First-principles data

| Compound | Space group | System | Functional | Remark | Result |
|---|---|---|---|---|---|
| trigonal Al₂C₂Ta₃Zr (112̄0) surface | P3m1, no. 156 | 4.7 Å thick | hybrid DFT (HSE06) | - | theoretical band gap 0.00 eV |
| monoclinic Mo₆TaTi₂ (010) surface | C2/m, no. 12 | 13.2 Å thick | r2SCAN+SOC | doubtful: it includes the strain energy of another functional's geometry | surface energy 2.89 J/m2 |
| phi-Al₁₀Mn₃ | - | Si incorporated on the Al sublattice (Si_Al) (13-fold site), 1 of 20 replaced | DFT (r2SCAN) | - | lattice constant a 7.491 Å; lattice constant c 7.816 Å; mean distance from the doped site to its 13 nearest neighbours 2.806 Å; change in volume per atom -0.503 % |
| monoclinic RuV₁₁ | C2/m, no. 12 | Ta incorporated on the vanadium sublattice (Ta_V) (site 3 of 5), 1 of 22 replaced | MACE-MPA-0 (machine-learned potential) | - | substitution energy 0.32 eV |
| zinc-blende cadmium telluride | F4̄3m, no. 216 | Zr incorporated on the Cd sublattice (Zr_Cd), 1 of 16 replaced | DFT (r2SCAN) | - | substitution energy 0.79 eV |
| tetragonal CuPt₄ | I4/m, no. 87 | - | DFT (r2SCAN) | - | volume 14.6 Å³/atom |
| Nb6VPt | I4/mmm | - | optB88-vdW | - | density of states within about 0.2 eV of the Fermi level 0.928 states/eV per atom |
| YSc2RhAl3Si2 | Amm2 | - | DFT (r2SCAN) | - | density of states within about 0.4 eV of the Fermi level 0.317 states/eV per atom |
| monoclinic Ag₂Cu₃Pd₄ | C2/m, no. 12 | neutral interstitial H (Hᵢ), 36-atom supercell, referenced to the pure elements | PET-OMAD-S (machine-learned potential) | - | formation energy -0.39 eV |
| orthorhombic Ag₂STe (110) surface | Cmc2₁, no. 36 | 12.2 Å thick | vdW-DF3-opt1 | - | work function 4.57 eV |
| MnCo7 | Fm-3m | neutral Co vacancy (next to 12 Co), 32-atom cell | PBEsol+DMFT | - | largest lasting moment of a d shell in the paramagnet 2.512 μB; largest instantaneous moment of a d shell 3.006 μB |
| tetragonal Au₅Cu₄ | I4/mmm, no. 139 | - | EAM (force field) | - | volume 14.8 Å³/atom |